Ta2Ge in I4/mmm, fixed Ta2Sn cell / DFT-PBEsol / ΘD (elastic) 284.3 K